Computed values

Crystal; Symmetry; Case; Method; Remark; Result; expt.
Lu2MgGeO6; R3, rhombohedral; +2.4% biaxial (0001) strain at constant perpendicular cell length; DFT-r2SCAN; -; computed smallest direct gap 4.430 eV; -
C2BrNO; P-1; at 1.5 GPa; r2SCAN+D3(BJ); -; computed smallest direct gap 2.885 eV; -
AlIn2AsSb2; I-4m2, tetragonal; +3% equibiaxial strain in (001); TPSSh; -; computed smallest direct gap 0.370 eV; -
AlIn3As4; R3m, rhombohedral; uniaxial strain ∥ [11-20]: +1.6%; HSE12s; -; "computed smallest direct gap 0.806 eV; energy relative to the unstrained cell 1.901 meV/atom; uniaxial stress, positive in tension 1.407 GPa"; -
In2YCsI4Br2; P1, triclinic; uniaxial strain ∥ [001]: +1%; r2SCAN0; -; computed smallest direct gap 3.950 eV; -
Li2SiTeO6; R3, rhombohedral; -; DD-RSH-CAM+SOC; -; computed smallest direct gap 7.979 eV; -
ZrSrN2; P4/nmm, tetragonal; -; optB88-vdW; -; computed smallest direct gap 1.272 eV; -
SnS2; Fd-3m; -2.4% uniaxial strain along [001]; RS-DDH; -; computed smallest direct gap 2.257 eV; unstrained SnS2 (CdI2 type (C6), P-3m1): smallest direct gap 2.88 eV (direct transition, optical absorption)
SnWMoSe6; Cm; -; DFT-HSE06; -; computed smallest direct gap 0.957 eV; -
thallium bismuth sulfide; R3m, rhombohedral; with the lattice vectors of TlBiSe2; GW (G0W0@HSE06); -; computed smallest direct gap 1.805 eV; unstrained TlBiS2 (R-3m): band gap 0.4 eV
Hg7S5Se2; R3m; -; HISS; -; computed smallest direct gap 0.292 eV; -
PtZrSSe3; P3m1, trigonal; +0.75% equibiaxial strain in (0001); DFT (LDA); doubtful: the gap is so narrow that the bands may be crossed or inverted; computed smallest direct gap 0.576 eV; -